DFT results

gas-phase reaction Fe(PF3)3 → Fe(PF3)2 + PF3
functional: a collision-limit estimate on PBE0-D3(BJ)
remark: not checked against measurements
log10 of an upper bound on the high-pressure rate constant in s⁻¹ (200 °C): 2.0
log10 of an upper bound on the high-pressure rate constant in s⁻¹ (300 °C): 5.0
log10 of an upper bound on the high-pressure rate constant in s⁻¹ (400 °C): 7.2

otherwise H-terminated Si(001)-(2×1) with rebonded SB steps, reaction SiH3CH3(g) → SiH3* + CH3* (dissociative adsorption) at two neighbouring rebonded atoms at a step's foot (bare Si and bare Si), 4.73 nm² cell
functional: transition-state theory on r²SCAN+rVV10
remark: this method missed its lab check on barriers
log10 of the rate constant of crossing the barrier in s⁻¹ (from the adsorbed state, 800 °C): 6.3

heavily phosphorus-doped 4H-SiC (P6_3mc) with 0.781% silicon-site substitution (3.8×10²⁰ cm⁻³), periodic array of neutral dopants, site beside 4 C (quasi-cubic), at the undoped r2SCAN lattice, site symmetry 3m, no spin-orbit coupling
functional: LAK on r²SCAN geometries
remark: the same calculation in HSE06 missed its lab check; another form is close in energy, and other methods may prefer it
calculated change in the band gap (undoped host with as many electrons in jellium): -0.009 eV
optical effective mass (undoped host with as many electrons in jellium): 0.421 m_e
unscreened plasma energy (undoped host with as many electrons in jellium): 1.11 eV

isolated system of one neutral lithium atom and one neutral cadmium atom, lowest electronic state found, relative to the separate atoms
functional: scalar-relativistic MP2
remark: not checked against measurements
interaction energy (0.8 Å apart): 76.57 eV
interaction energy (0.9 Å apart): 49.19 eV
interaction energy (1 Å apart): 32.19 eV
interaction energy (1.1 Å apart): 21.65 eV
interaction energy (1.2 Å apart): 14.99 eV
interaction energy (1.3 Å apart): 10.64 eV

polar Pca2₁ HfO2 containing Ca on 3.12% of cation sites together with compensating O-site vacancies on 1.56% of O sites, (111) film at -3% biaxial strain, one quasi-random Hf31CaO63 cell, single domain, axis 1 the long one and 3 along the polarization as counted from fluorite
functional: DFT (r2SCAN)
remark: not checked against measurements
piezoelectric constant e33: -1.79 C/m²
piezoelectric constant e31: -1.09 C/m²
piezoelectric constant e32: -1.67 C/m²
piezoelectric constant e15: -0.12 C/m²
piezoelectric constant e24: 0.68 C/m²

bare β-Ga2O3(010), O atom (in C5HF6O2; bonded to C; accepting an H bond from O) of reacted hexafluoroacetylacetone (enol) (split into C5HF6O2 (on Ga and O) and H (on O)), coverage 0.73 per nm²
functional: PBEsol ΔSCF on r²SCAN+rVV10 geometries
remark: not checked against measurements; the surface is metastable, as it has a lower form; other products may be lower
core-level O 1s binding-energy shift (relative to O bonded to C in gaseous Hhfac): -1.36 eV

GaAs(110)–HfO2 interface structure, As atom (bonded to 3 Ga at 2.42 to 2.49 Å and 2 Hf at 2.85 Å; 1.3 Å into the GaAs from the interface) in a stack
functional: HSE06 ΔSCF
remark: atoms' shifts narrowly missed their lab check; one small model of the interface
core-level As 3d binding-energy shift (relative to the mean line inside the GaAs): -0.08 eV

Pbcn HfO2 (100) slab in vacuum (5 cation layers), indexed on a 4.9 × 5.7 × 5.2 Å cell, bare
functional: r²SCAN+rVV10
remark: not checked against measurements
mean bond length in cation layer 1 (counted from the surface, mean of both faces): 2.010 Å
mean bond length in cation layer 2 (counted from the surface, mean of both faces): 2.081 Å
mean bond length in cation layer 3 (counted from the surface, mean of both faces): 2.081 Å

indium(III) phosphide, C-on-In substitution, neutral, 1 unpaired electron, C relaxed off the site, 1e20 defects/cm³
functional: HSE06 (partly with r²SCAN force constants) + T-matrix and Boltzmann transport
remark: the same calculation in r2SCAN missed its lab check; leaves out scattering by the defect's spin or reorientation
mean phonon-defect scattering rate from the mass change alone (0.5 THz): 0.035 ns⁻¹
mean phonon-defect scattering rate from the mass change alone (1 THz): 0.59 ns⁻¹
mean phonon-defect scattering rate from the mass change alone (1.5 THz): 3.5 ns⁻¹
mean phonon-defect scattering rate from the mass change alone (2 THz): 14 ns⁻¹
mean phonon-defect scattering rate from the mass change alone (3 THz): 73 ns⁻¹

isolated system of one neutral germanium atom and one neutral yttrium atom, lowest electronic state found, relative to the separate atoms
functional: scalar-relativistic ωB97M-V
remark: not checked against measurements
interaction energy (0.3 Å apart): 8009.6 eV
interaction energy (0.35 Å apart): 5403.5 eV
interaction energy (0.4 Å apart): 3755.1 eV
interaction energy (0.45 Å apart): 2677.9 eV
interaction energy (0.5 Å apart): 1975.4 eV
interaction energy (0.6 Å apart): 1088.6 eV

SiH3* on Co/Si-terminated CoSi(100), 1.17 nm² cell
functional: rev-vdW-DF2
work function (6.8 per nm²): 4.80 eV
mean Bader charge per adsorbate (6.8 per nm²): 0.06 e
work function (8.5 per nm²): 4.68 eV
mean Bader charge per adsorbate (8.5 per nm²): -0.01 e

GaN (wurtzite), B content 16.7% of cation sites, (0001) film at -2% biaxial strain, one quasi-random Ga40B8N48 cell
functional: r²SCAN+rVV10
remark: not checked against measurements
static permittivity perpendicular to c (at fixed strain): 9.27
static permittivity along c (at fixed strain): 11.41

polar Pca2₁ phase of Hf0.5Zr0.5O2 with 12.5 cat.% Al and 12.5 cat.% Nb, stress-free, one quasi-random Hf12Zr12Al4Nb4O64 cell, single domain, axis 1 the long one and 3 along the polarization as counted from fluorite
functional: DFT-LDA
remark: not checked against measurements
elastic constant C11: 315 GPa
elastic constant C22: 367 GPa
elastic constant C33: 366 GPa
elastic constant C23: 123 GPa
elastic constant C13: 84 GPa
elastic constant C12: 118 GPa

CH3OH adsorbed on Al-terminated theta-CuAl2(001)
functional: r²SCAN+rVV10//rev-vdW-DF2
remark: the same calculation in rev-vdW-DF2 missed its lab check
adsorption energy (negative if bound): -0.90 eV
formation energy (against CH4(g), H2O(g) and H2(g)): 0.38 eV

phenol adsorbed on bare Co(0001), coverage 1.19 per nm², intact
functional: rev-vdW-DF2
shortest bond from adsorbate C to surface Co: 2.01 Å

a (110) superlattice of perovskite SrTiO3 and LaAlO3, 2 and 2 cation planes in turn, stress-free, space group P2/m
functional: DFT-LDA
remark: not checked against measurements
calculated band gap: 2.4 eV

clean Cu(111), ordered monolayer of the alkyne C20H38 (R-C≡CH → RCC* + ½ H2, R = octadecyl), 3.64 molecules per nm², 1 per cell
functional: optB88-vdW on rev-vdW-DF2 geometries
remark: not checked against measurements
reaction energy per molecule (from the uncoated surface and the gas, negative if favourable): -2.74 eV

TaCl5 adsorbed on bare Ru(0001), coverage 0.99 per nm², intact
functional: r²SCAN+rVV10
shortest bond from adsorbate Ta to surface Ru: 2.49 Å
shortest bond from adsorbate Cl to surface Ru: 2.44 Å
largest change in Ta-Cl bond length on adsorption: 0.335 Å

ruthenium at the coincidence-lattice interface of molybdenum (110) with the titanium-terminated (111) face of TiN, most stable site, one solute atom per 0.98 nm², matched at 14:13 surface cells, rotated by 0.8°, TiN strained by 0.2% and -2.7%
functional: DFT (r2SCAN)
remark: an idealized interface, with no sites tried inside the TiN
shortest Ru-Ti distance from the solute: 2.68 Å
shortest Ru-Mo distance from the solute: 2.68 Å
shortest Ru-N distance from the solute: 3.58 Å
Bader charge of the Ru solute: -1.17 e
Hirshfeld magnetic moment of the Ru solute: 0.00 μB
Voronoi volume of the Ru solute: 16.1 Å³

oxygen interstitial defect in a-In-Ga-O, In/Ga = 1/2, at a site where it rests at charge 0 as a peroxide ion, with O bonded to Ga at 1.90 Å, Ga at 2.05 Å, and O bonded to Ga at 1.97 Å, Ga at 2.01 Å, Fermi level at the conduction band minimum, against ½O2
functional: hybrid DFT (HSE06)
remark: a learned potential made the glass; not checked against measurements, and a related check on crystals missed; one site in one model; includes a lasting rearrangement of the glass
formation energy (charge 0): 1.30 eV

a-InGaZnO (In:Ga:Zn = 5:1:3), In atom (with a share of the trapped electrons; neighbours O at 2.20, 2.22, 2.23 and 2.25 Å; nearest metal In at 2.91 Å; 1.82 Å from the defect) at an O vacancy holding one H (charge -1; as H on metal; the missing O was bonded to 2 In, 1 Ga and 1 Zn; nearest metals In at 1.8 Å, In at 1.9 Å, In at 2.7 Å, In at 3.3 Å and Ga at 3.6 Å)
functional: r²SCAN ΔSCF
remark: not checked against measurements; a learned potential made the glass; it may ionize in a larger cell; metals trap two of the electrons, and in HSE06 such forms are almost never as stable as charge +1; without the cell's charged background, about 0.2 eV higher per unit of positive charge
core-level In 3d binding-energy shift (relative to its element's mean in the defect-free film): -0.28 eV

the Mo-terminated A15 Mo3Al(001) / 7 atomic planes of N-terminated rock-salt TiN(111) / Mo-terminated A15 Mo3Al(001) junction, listed from the bottom up, matched at 3:10:3 surface cells, strained by up to 3.1%, close-packed rows parallel
functional: DFT (r2SCAN)
remark: an idealized interface; a lower structure may exist
net Bader charge per area of the lower Mo3Al: 8.9 e/nm²
net Bader charge per area of the TiN: -17.8 e/nm²
net Bader charge per area of the upper Mo3Al: 8.9 e/nm²

*Rh(CH2CHCH) → *Rh + *CH2CHCH on Rh(211)
functional: optB88-vdW//rev-vdW-DF2
remark: this method puts whole depositions too far uphill
reaction energy (each species adsorbed separately): 0.18 eV

zinc(II) oxide, complex of a Na-on-Zn substitution and an interstitial H atom, charge 0, Cs symmetry, local vibrational mode: the 4th highest of 4, mostly of atoms other than the defect's H, in a phonon gap
functional: DFT (r2SCAN)
remark: its lab check passed, but had no case like this
harmonic wavenumber: 332 cm-1
harmonic wavenumber (D in place of the defect's H): 326 cm-1
harmonic wavenumber (¹⁸O in place of ¹⁶O at an O 0.97 Å from the defect's H): 320 cm-1